crystal  space group  system  method  remark  result
HfSn3O8  Cmmm  at 4.5 GPa  SCAN  -  average electron effective mass 0.23 m_e
YGaAl2N4  No. 111  +1% uniaxial strain along [001], other dimensions held  HSE06@PBE  -  calculated VBM–CBM gap 2.99 eV
zinc-blende cadmium sulfide  -  +2% biaxial strain in the (001) plane  DFT-LDA  -  elastic strain energy 3.008 meV/atom; ⟨σ∥⟩ (tension positive) 0.984 GPa
Ge2SiN4  No. 9  -1.5% biaxial strain in the (001) plane, other dimensions held  DFT (PBEsol)  doubtful  hole effective mass (harmonic mean over directions) 1.341 m_e; elastic strain energy 8.994 meV/atom